Computed values

[DFT-PBEsol] CoAu2Cu3Sn6 [P3m1, no. 156], neutral copper vacancy defect (next to 1 Au, 1 Cu and 6 Sn), 36-atom simulation cell, with respect to the elemental phases: ΔEf = 0.4 eV
[rVV10] Bi2Sb4SeTe8 [P3m1], neutral Bi vacancy (site 1 of 2), 45-atom cell, from the pure elements: ΔEf = 2.2 eV
[DFT-r2SCAN] Cd5ZnS6 [Pm, no. 6], neutral cadmium interstitial, 24-atom simulation cell, with respect to the elemental phases: ΔEf = 3.0 eV
[r²SCAN-L] Hf12Al3Sn [P4/mmm, no. 123], neutral hafnium vacancy defect (site 1 of 5), 32-atom simulation cell, with respect to the elemental phases (remark: doubtful: it includes the strain energy of another functional's geometry): ΔEf = 2.0 eV
[DFT-PBEsol] CaCu4In8 [C2/m, no. 12], neutral indium vacancy defect (site 1 of 4), 26-atom simulation cell, with respect to the elemental phases: ΔEf = 0.4 eV
[r²SCAN+D4] MgCd3S2Se2 [R3m, no. 160], neutral cadmium vacancy defect (next to 4 Se), 32-atom simulation cell, with respect to the elemental phases (remark: doubtful: it includes the strain energy of another functional's geometry): ΔEf = 3.8 eV
[DFT-r2SCAN] RuCu3Al8 [Pm-3m, no. 221], neutral ruthenium antisite on the aluminum site, 24-atom simulation cell, with respect to the elemental phases: ΔEf = 1.0 eV
[DFT-HSE06] In4AlPSb4 [Cm, no. 8], neutral copper interstitial defect, 30-atom simulation cell, with respect to the elemental phases (remark: doubtful: it includes the strain energy of another functional's geometry): ΔEf = 1.5 eV
[r²SCAN+SOC] HfPd14Ag [P4/mmm], neutral Pd vacancy (site 2 of 5), 32-atom cell, from the pure elements: ΔEf = 1.1 eV
[PBEsol+D3(BJ)] Al2B4N3P3 [C222], neutral P vacancy (next to 4 B), 48-atom cell, from the pure elements (remark: doubtful: it includes the strain energy of another functional's geometry): ΔEf = 2.7 eV
[DFT-HSE06] ScPdAg [Cmcm, no. 63], neutral silver vacancy defect, 36-atom simulation cell, with respect to the elemental phases (remark: doubtful: it includes the strain energy of another functional's geometry): ΔEf = 0.8 eV
[PET-OMAD-S (machine-learned potential)] Y4Ni2InSn4 [P-1, no. 2], neutral indium interstitial, 33-atom simulation cell, with respect to the elemental phases: ΔEf = 1.1 eV